DFT results

amorphous InGaZnO_x (In/Ga/Zn molar ratio 2/1/2), Zn atom (bonded to 4 O; 3.16 Å from the defect) at an O vacancy (charge +2; the missing O was bonded to 2 In and 2 Zn; nearest metals In at 2.4 Å, Zn at 2.7 Å, In at 2.8 Å, Zn at 3.2 Å and In at 3.6 Å) by HSE06 on r2SCAN geometries (remark: such values missed their lab check; a learned potential made the glass; includes a lasting rearrangement of the glass) -> quadrupole coupling C_Q of ⁶⁷Zn 24.2 MHz
InAs (F-43m) with Se on 1.56% of the As sites (2.8×10²⁰ cm⁻³), periodic array of neutral dopants, at the undoped r2SCAN+rVV10 lattice, site symmetry -43m by DFT-r2SCAN (remark: not checked against measurements) -> mean nearest-neighbor distance of Se 2.744 Å, displacement of Se from the lattice site 0.00 Å, mean nearest-neighbor distance of the replaced atom in the undoped host 2.634 Å
amorphous Al2O3 with a surface OH density of 7.2 nm⁻², surface O atom (bonded to H and 2 Al, and to Hf of the adsorbate; donating an H bond to O; 1.4 Å below the adsorbate-free surface's top heavy atom) beside intact adsorbed HfF4, surface concentration Γ = 0.90 nm⁻² by r2SCAN on r2SCAN+rVV10 geometries (remark: one small patch, and a learned potential made the glass; the surface is metastable, as it has a lower form; a bond of the surface opens) -> Bader charge of O (ground state) -1.50 e, Bader charge of O (with the core hole, counting its charge) -0.91 e
clean Cu(111) surface, reaction HfCp(NMe2)3 → C11H22HfN3* + H* (by C-H scission; HfCp(NMe2)3 = (cyclopentadienyl)tris(dimethylamido)hafnium) at a full inhibitor layer of 3-hexyne (bound by hexyne → C6H9* + ½ H2; 2.7 per nm²), less one molecule per cell,, 1.48 nm² surface unit cell by optB88-vdW//r2SCAN+rVV10 (remark: not checked against measurements; an unconfirmed saddle; the inhibitors move aside, over an unknown barrier) -> transition-state energy (relative to the separated reactants) 0.01 eV, activation barrier (from the adsorbed state) 1.19 eV, shift of the transition-state energy by the inhibitor (inhibited less uninhibited surface, each at its best site) 0.55 eV
Al- and W-codoped o-Hf0.5Zr0.5O2 (Pca2₁), Al at 12.5% and W at 6.25% of the cation sublattice, stress-free, one Hf13Zr13Al4W2O64 SQS, monodomain, 1 = long axis, 3 = polarization direction with fluorite as the nonpolar reference by DFT (LDA) (remark: not checked against measurements) -> elastic constant C44 75 GPa, elastic constant C55 67 GPa, elastic constant C66 113 GPa
the gas-phase dissociation RuHF⁻ → RuH + F⁻ by ωB97M-V//ωB97X-D3(BJ) (remark: not checked against measurements) -> dissociation energy at 0 K 3.00 eV
elementary step CH2NH* + * → CHNH* + H* on Ir(111) by r2SCAN+rVV10//rev-vdW-DF2 (remark: the same calculation in rev-vdW-DF2 missed its lab check; the saddle has no imaginary mode on a rigid slab) -> activation barrier from the adsorbed reactant 0.69 eV, energy of the transition state relative to the gas-phase reactant -1.48 eV
low-density a-InGaZnO4 model with ρ = 5.53 g·cm⁻³, Ga atom (bonded to 4 O; 3.67 Å from the defect) at interstitial H (charge +1; as a hydroxyl; nearest metals Zn at 2.3 Å, Ga at 2.5 Å, In at 2.6 Å, Zn at 2.8 Å and In at 2.9 Å) by LAK on r2SCAN geometries (remark: such values missed their lab check; a learned potential made the glass) -> quadrupole coupling C_Q of ⁷¹Ga -19.5 MHz